First-principles data

Na2FeAgAs2 (P-4m2) by DFT (r2SCAN) -> atomic volume 20.4 A^3/atom
NiAs-type BeTe (P63/mmc) by r2SCAN+rVV10 -> solar absorptance αs (flat surface) 57 %, localised surface plasmon Q factor (−ε1/ε2) for 633 nm light 0.00, reflectance R at λ = 633 nm 50 %, light transmittance τv of a layer of thickness 10 nm under daylight illumination 15 %, reflectivity difference ΔR between polarisations at λ = 633 nm 0 points